First-principles data

* ZnBi2MnO6 (R3), Hg substituting for Zn, 1 in 4: HSE unit-cell parameter a 5.603 Å, cell length c 13.84 Å, average distance from the dopant site to its 6 nearest neighbors 2.320 Å, relative change in volume per atom 3.356 %
* Hf2ZrAlN (Cmc2_1): PET-OMAD-S (machine-learned potential) shear modulus (VRH average) 80.58 GPa, polycrystalline Young's modulus (Hill) 201.4 GPa, maximum zone-centre phonon frequency ω_max of the modelled cell 528.4 cm^-1, energy of mixing ΔE_mix (reference states: Hf3AlN and Zr3AlN, both in space group Cmcm) -0.484 meV atom⁻¹, Poisson's ratio from the Hill-averaged bulk and shear moduli 0.250, longitudinal wave velocity of the polycrystalline aggregate 4.969 km s⁻¹
* La5Sn3Cl (P63/mcm), Br substituting for Cl, 1 in 4: vdW-DF3-opt1 electronic density of states near the Fermi level (within about 0.4 eV) 0.823 states/eV per atom
* Al2B3P4As (R3m): r²SCAN volume 15.5 Å³ per atom